First-principles data

Compound; Symmetry; Theory; Result
ordered Cs0.625K0.375Cl; R-3m; r2SCAN+rVV10; "mean Bader charge (Cs) 0.85 e; mean Bader charge (K) 0.86 e; mean Bader charge (Cl) -0.85 e"
V4AuAl3; Immm; r2SCAN; "mean Bader charge (V) 0.22 e; mean Bader charge (Au) -2.25 e; mean Bader charge (Al) 0.46 e"
LiBaSF; P4/nmm; r2SCAN; "mean Bader charge (Li) 0.88 e; mean Bader charge (Ba) 1.60 e; mean Bader charge (S) -1.63 e; mean Bader charge (F) -0.85 e"
Ni6In2N; P4/mmm; r2SCAN; "mean Bader charge (Ni) 0.04 e; mean Bader charge (In) 0.50 e; mean Bader charge (N) -1.23 e"
MnFe4B2P; I4/mcm; r2SCAN; "mean Bader charge (Mn) 0.64 e; mean Bader charge (Fe) 0.44 e; mean Bader charge (B) -0.70 e; mean Bader charge (P) -1.01 e"
CsTiBr3; C2/m; r2SCAN+U+rVV10; "mean Bader charge (Cs) 0.87 e; mean Bader charge (Ti) 1.43 e; mean Bader charge (Br) -0.77 e"
Ba2Ag4Sn3Sb; P-4m2; r2SCAN; "mean Bader charge (Ba) 1.30 e; mean Bader charge (Ag) -0.44 e; mean Bader charge (Sn) -0.14 e; mean Bader charge (Sb) -0.39 e"
VCu2; I4/mmm; r2SCAN; "mean Bader charge (V) 0.73 e; mean Bader charge (Cu) -0.36 e"
ordered La2In0.75Ga0.25; Cmc2_1; r2SCAN; "mean Bader charge (La) 0.89 e; mean Bader charge (In) -1.79 e; mean Bader charge (Ga) -1.79 e"
ordered K0.5Na0.5InCl4; I-4; r2SCAN+rVV10; "mean Bader charge (K) 0.86 e; mean Bader charge (Na) 0.91 e; mean Bader charge (In) 1.71 e; mean Bader charge (Cl) -0.65 e"
RbLiPbS2; C2/m; r2SCAN+rVV10; "mean Bader charge (Rb) 0.80 e; mean Bader charge (Li) 0.88 e; mean Bader charge (Pb) 0.87 e; mean Bader charge (S) -1.27 e"
ordered V3In0.25Al0.75; Pmmm; r2SCAN; "mean Bader charge (V) 0.21 e; mean Bader charge (In) -1.15 e; mean Bader charge (Al) -0.47 e"
TiGeO4; Cmmm; r2SCAN; "mean Bader charge (Ti) 2.38 e; mean Bader charge (Ge) 2.57 e; mean Bader charge (O) -1.24 e"
Sc6NiIn2; P-62m; r2SCAN; "mean Bader charge (Sc) 1.27 e; mean Bader charge (Ni) -3.10 e; mean Bader charge (In) -2.27 e"
C4H10Hg2O6P2; P2_1/c; r2SCAN+rVV10; "mean Bader charge (Hg) 0.69 e; mean Bader charge (H) 0.15 e; mean Bader charge (C) -0.32 e; mean Bader charge (P) 3.66 e; mean Bader charge (O) -1.49 e"
Ba2ScCl7; P2_1/c; r2SCAN+rVV10; "mean Bader charge (Ba) 1.64 e; mean Bader charge (Sc) 2.01 e; mean Bader charge (Cl) -0.76 e"